Compound, Space group, Case, Theory, Remark, Result, observed
Li₂ZnTeSe, #156, -, r²SCAN, -, calculated band gap 2.42 eV, -
KC₂N₂I, #12, -, r²SCAN, -, net magnetic moment 0.00 μB/atom, -
GaAlB, #164, -, r²SCAN, -, formation energy 0.05 eV/atom, -
sylvite (potassium chloride), -, -, HSE, -, calculated band gap 6.41 eV, "band gap = 8.7 eV (single crystal, direct)"
ThSnSb, #129, -, linear response in PBEsol, -, electron-phonon coupling λ 0.49, -
Nb3ReCo2, P4/mmm, -, r²SCAN, -, density 10.58 g/cm³; energy above competing phases 18 meV/atom; cohesive energy 6.23 eV/atom; states at Fermi level 0.43 per eV per atom, -
LiCaHg, #62, -, "r2SCAN, from the optical spectrum", -, plasma energy of the free electrons 4.29 eV, -
SnGeI4, Pm, -, "derived from a calculation of effective masses (r2SCAN on HSE06+D3's structure, without spin-orbit coupling)", -, mean hole mass within the layers in r2SCAN 0.48 mₑ, -
LiLuAu2, Fm-3m, -, r²SCAN, -, net magnetic moment 0.00 μB/atom, -
Cd(N3)2, R-3m, -, r²SCAN, -, "electronic permittivity 3.46; lowest optical vibration at Γ -91 cm⁻¹; highest vibration at Γ, with the longitudinal shift 2306 cm⁻¹", -
Li₂TiBr₆, #162, -, r2SCAN+rVV10, -, net magnetic moment 0.00 μB/atom, -
polar orthorhombic zirconia, -, temperature: 300, r²SCAN, -, "lattice thermal conductivity in its best direction at 300 K by the Boltzmann equation in r2SCAN 10.41 W/(m K); lattice thermal conductivity in its worst direction at 300 K by the Boltzmann equation in r2SCAN 7.96 W/(m K); ratio of the best direction's lattice thermal conductivity to the worst's at 300 K by the Boltzmann equation in r2SCAN 1.31; mean lattice thermal conductivity with one isotope of each element at 300 K by the Boltzmann equation in r2SCAN 9.13 W/(m K); mean width of the phonons, as a share of their frequency, at 300 K by the Boltzmann equation in r2SCAN 1.8 %; share of the lattice thermal conductivity that is tunnelling between modes at 300 K by the Boltzmann equation in r2SCAN 5 %", -
AsPS3, P1, -, r2SCAN+D4, without LO-TO splitting, highest zone-center phonon frequency 473 cm-1, -
Sn₂Sb₂Se₅, #12, -, r2SCAN+rVV10, -, net magnetic moment 0.00 μB/atom, -
Na₃Dy(BO₃)₂, #19, -, r²SCAN, -, density 3.95 g/cm³; energy above competing phases 8 meV/atom, -
CaMgCd₄, #191, -, "r2SCAN, with faces that a learned potential relaxed and DFT didn't", -, "formation energy of a 5 nm particle, from slabs that a learned potential relaxed and DFT didn't -0.086 eV per atom", -
bismuth monobromide (BiBr), #62, -, r2SCAN+rVV10, -, density 6.95 g/cm³; cohesive energy 2.47 eV/atom, -
ordered ZrBr₁.₅Cl₁.₅, #189, -, r2SCAN+rVV10, -, net magnetic moment 0.00 μB/atom, -
TlCaF3, R-3, -, "HSE06, of the electrons alone, at long wavelengths", -, birefringence 0.031; refractive index 1.541, -
ScZn9Sb2, P321, -, r2SCAN+rVV10, -, density 6.67 g/cm³; energy above competing phases 114 meV/atom; cohesive energy 2.16 eV/atom; states at Fermi level 0.28 per eV per atom, -
YThSbTe, #160, -, r²SCAN, -, formation energy -1.31 eV/atom, -
La₃BeCl₃, #221, -, GGA-PBEsol, -, resistivity at 300 K of a square wire 8 nm wide 114.0 μΩ cm, -
Li2ZnSiO4, Pmn21, -, r²SCAN, without LO-TO splitting, highest zone-center phonon frequency 926 cm-1, -
KGeCl₂F, #11, -, r2SCAN+rVV10, -, formation energy -1.88 eV/atom, -